DFT results

compound	space group	functional	result
Cd4NiO5	R-3m	r2SCAN+U	energy gain ΔE of the spin-spiral (SS) state vs. the lowest collinear state 0.5 meV per magnetic atom; spin-spiral twist rate q 283 ° per nm; modulation period of the spiral spin structure 13 Å; departure from collinearity between the closest mutually rotated neighbouring moments in the spiral 88 degrees
Bi12NiO20	C2	r2SCAN+U	energy gain ΔE of the spin-spiral (SS) state vs. the lowest collinear state 0.0 meV per magnetic atom; share of the cost of twisting the spins removed by exchange frustration 165 %; departure from collinearity between the closest mutually rotated neighbouring moments in the spiral 0.00 degrees; spin-spiral twist rate q 0 ° per nm
Ca2V3O8	C2/m	r2SCAN+U	energy gain ΔE of the spin-spiral (SS) state vs. the lowest collinear state 0.0 meV per magnetic atom; share of the cost of twisting the spins removed by exchange frustration 0.00 %; departure from collinearity between the closest mutually rotated neighbouring moments in the spiral 0.00 degrees; spin-spiral twist rate q 0 ° per nm
O3-LiCrO2	-	r2SCAN+U	energy gain ΔE of the spin-spiral (SS) state vs. the lowest collinear state 1.0 meV per magnetic atom; spin-spiral twist rate q 410 ° per nm; modulation period of the spiral spin structure 9 Å; departure from collinearity between the closest mutually rotated neighbouring moments in the spiral 61 degrees
MgHg2CoTe4	I-42m	r2SCAN+rVV10	energy gain ΔE of the spin-spiral (SS) state vs. the lowest collinear state 1.1 meV per magnetic atom; spin-spiral twist rate q 194 ° per nm; modulation period of the spiral spin structure 19 Å
TiMn2Pd2	Immm	r2SCAN	energy gain ΔE of the spin-spiral (SS) state vs. the lowest collinear state 0.0 meV per magnetic atom; spin-spiral twist rate q 0 ° per nm; departure from collinearity between the closest mutually rotated neighbouring moments in the spiral 0.00 degrees; share of the cost of twisting the spins removed by exchange frustration 0.00 %
HfMnGe	Pnma	r2SCAN	energy gain ΔE of the spin-spiral (SS) state vs. the lowest collinear state 0.0 meV per magnetic atom; spin-spiral twist rate q 0 ° per nm; departure from collinearity between the closest mutually rotated neighbouring moments in the spiral 0.00 degrees
BaCu2O3	P4_32_12	r2SCAN+U	energy gain ΔE of the spin-spiral (SS) state vs. the lowest collinear state 0.0 meV per magnetic atom; spin-spiral twist rate q 0 ° per nm; departure from collinearity between the closest mutually rotated neighbouring moments in the spiral 0.00 degrees
Mn3SiO8	C2/m	r2SCAN+U	energy gain ΔE of the spin-spiral (SS) state vs. the lowest collinear state 1.3 meV per magnetic atom; spin-spiral twist rate q 313 ° per nm; modulation period of the spiral spin structure 12 Å; departure from collinearity between the closest mutually rotated neighbouring moments in the spiral 88 degrees
Sr4Ru2WO12	R-3	r2SCAN	energy gain ΔE of the spin-spiral (SS) state vs. the lowest collinear state 1.9 meV per magnetic atom; spin-spiral twist rate q 209 ° per nm; modulation period of the spiral spin structure 17 Å
La2MnAlSi2	P-3m1	r2SCAN	energy gain ΔE of the spin-spiral (SS) state vs. the lowest collinear state 0.0 meV per magnetic atom; spin-spiral twist rate q 0 ° per nm; departure from collinearity between the closest mutually rotated neighbouring moments in the spiral 0.00 degrees
Y4FeTaO10	Pm	r2SCAN+U	energy gain ΔE of the spin-spiral (SS) state vs. the lowest collinear state 0.5 meV per magnetic atom; spin-spiral twist rate q 134 ° per nm; modulation period of the spiral spin structure 27 Å; departure from collinearity between the closest mutually rotated neighbouring moments in the spiral 25 degrees
Gd3In5O12	Ia-3d	r2SCAN	energy gain ΔE of the spin-spiral (SS) state vs. the lowest collinear state 0.0 meV per magnetic atom; departure from collinearity between the closest mutually rotated neighbouring moments in the spiral 0.00 degrees; spin-spiral twist rate q 0 ° per nm
VO	Pmmn	r2SCAN+U	energy gain ΔE of the spin-spiral (SS) state vs. the lowest collinear state 0.0 meV per magnetic atom; spin-spiral twist rate q 0 ° per nm; departure from collinearity between the closest mutually rotated neighbouring moments in the spiral 0.00 degrees; share of the cost of twisting the spins removed by exchange frustration 15 %
Mn4Co3Ge	P-6m2	r2SCAN	energy gain ΔE of the spin-spiral (SS) state vs. the lowest collinear state 0.0 meV per magnetic atom; spin-spiral twist rate q 0 ° per nm; departure from collinearity between the closest mutually rotated neighbouring moments in the spiral 0.00 degrees; share of the cost of twisting the spins removed by exchange frustration 40 %
YMnCo2B2	P6/mmm	r2SCAN	energy gain ΔE of the spin-spiral (SS) state vs. the lowest collinear state 0.0 meV per magnetic atom; spin-spiral twist rate q 0 ° per nm; departure from collinearity between the closest mutually rotated neighbouring moments in the spiral 0.00 degrees
BiIn2Te4	I4/m	r2SCAN+rVV10	energy gain ΔE of the spin-spiral (SS) state vs. the lowest collinear state 0.0 meV per magnetic atom; departure from collinearity between the closest mutually rotated neighbouring moments in the spiral 0.00 degrees; spin-spiral twist rate q 0 ° per nm
HfMnSi	Pnma	r2SCAN	energy gain ΔE of the spin-spiral (SS) state vs. the lowest collinear state 0.0 meV per magnetic atom; spin-spiral twist rate q 0 ° per nm; departure from collinearity between the closest mutually rotated neighbouring moments in the spiral 0.00 degrees; share of the cost of twisting the spins removed by exchange frustration 45 %
MnFeIn2O6	P-6m2	r2SCAN+U	energy gain ΔE of the spin-spiral (SS) state vs. the lowest collinear state 9.2 meV per magnetic atom; spin-spiral twist rate q 712 ° per nm; modulation period of the spiral spin structure 5 Å; departure from collinearity between the closest mutually rotated neighbouring moments in the spiral 60 degrees
Fe3Ge2	P-6m2	r2SCAN	energy gain ΔE of the spin-spiral (SS) state vs. the lowest collinear state 0.0 meV per magnetic atom; share of the cost of twisting the spins removed by exchange frustration 35 %; departure from collinearity between the closest mutually rotated neighbouring moments in the spiral 0.00 degrees; spin-spiral twist rate q 0 ° per nm
Mg2NiO3	P-3m1	r2SCAN+U	energy gain ΔE of the spin-spiral (SS) state vs. the lowest collinear state 0.0 meV per magnetic atom; spin-spiral twist rate q 0 ° per nm; departure from collinearity between the closest mutually rotated neighbouring moments in the spiral 0.00 degrees
spinel CoFe2O4	Fd-3m	r2SCAN+U	energy gain ΔE of the spin-spiral (SS) state vs. the lowest collinear state 0.0 meV per magnetic atom; share of the cost of twisting the spins removed by exchange frustration 30 %; departure from collinearity between the closest mutually rotated neighbouring moments in the spiral 0.00 degrees; spin-spiral twist rate q 0 ° per nm
MoPO4	Cmcm	r2SCAN+U	energy gain ΔE of the spin-spiral (SS) state vs. the lowest collinear state 0.0 meV per magnetic atom; spin-spiral twist rate q 0 ° per nm; departure from collinearity between the closest mutually rotated neighbouring moments in the spiral 0.00 degrees
Mn3CoRu4	P6_3/mmc	r2SCAN	energy gain ΔE of the spin-spiral (SS) state vs. the lowest collinear state 0.0 meV per magnetic atom; spin-spiral twist rate q 0 ° per nm; departure from collinearity between the closest mutually rotated neighbouring moments in the spiral 0.00 degrees